{"compound": "α-cristobalite SiO2(101) with 4.9 single silanols per nm²", "system": "surface O atom (bonded to H and Si, and to In of the adsorbate; 0.1 Å above the adsorbate-free surface's top heavy atom) beside intact adsorbed InMe2(OiPr), coverage 0.61 per nm²", "method": "HSE06 ΔSCF on r2SCAN+rVV10 geometries", "remark": "its lab check passed, but had no case like this; at best metastable, as a reacted form is lower", "O 1s core ionization energy (relative to the vacuum level of the surface with no adsorbate, calibrated using one experimental peak) [eV]": 539.24, "ΔBE(O 1s) vs. the substrate peak [eV]": 1.29}
{"compound": "m-hafnium(IV) oxide", "system": "oxygen divacancy, O sites: CN = 4 to Hf, d_avg = 2.20 Å, and CN = 3 to Hf, d_avg = 2.08 Å, M = 0 μB (q = +2), 1 μB (q = +1), metastable at q = +2", "method": "HSE06", "remark": "the pair isn't bound at some charges; the host also self-traps holes; such energies were too low in their lab check", "vertical emission energy for radiative hole capture at charge state +1 [eV]": 2.80, "vertical photoionisation energy for hole release from charge state +2 [eV]": 4.45}